Calculated properties

Q: What does EAM (force field) give for PdNi [C2/m]?
A: The lowest optical phonon at the zone centre (negative if imaginary) is 85.77 cm⁻¹.